First-principles data

| compound | symmetry | system | functional | result |
|---|---|---|---|---|
| Ge8SSe7 | Pm | +3.6% shear strain between [010] and [100] | rev-vdW-DF2 | mean distance to the nearest neighbour 2.565 Å; shortest distance from S to its first shell of neighbours 2.442 Å; longest distance from S to its first shell of neighbours 2.520 Å |
| AuCuSn8 | C222 | +2% uniaxial strain along [100], other dimensions held | DFT (PBEsol) | mean distance to the nearest neighbour 2.786 Å; shortest distance from Au to its first shell of neighbours 2.867 Å; longest distance from Au to its first shell of neighbours 2.918 Å |